tetragonal Mg1 Mn4 Pd15 (P4/mmm) by r²SCAN -> net spin moment 0.00 μ_B/atom
tetragonal Ge4 La2 Pt1 Zn3 (P4̄m2) by r²SCAN -> La 5d orbital occupancy per atom 2.3, occupied La 5d band center relative to the Fermi level -2.89 eV, La 4f orbital occupancy per atom 0.2, occupied La 4f band center relative to the Fermi level -1.80 eV, Pt 5d orbital occupancy per atom 9.0, occupied Pt 5d band center relative to the Fermi level -3.53 eV
monoclinic Ge2 Pt1 Sc2 (C2/m) by r²SCAN -> average QTAIM atomic volume of Sc 11.6 Å^3, average QTAIM atomic volume of Pt 24.6 Å^3, average QTAIM atomic volume of Ge 21.7 Å^3
Er6NiI10 (P-1) by r2SCAN+rVV10 -> Er 5d orbital occupancy per atom 2.0, Ni 3d orbital occupancy per atom 8.6, VBM-referenced center of mass of the occupied Ni 3d partial DOS -2.37 eV, I 5p orbital occupancy per atom 5.3, VBM-referenced center of mass of the occupied I 5p partial DOS -3.95 eV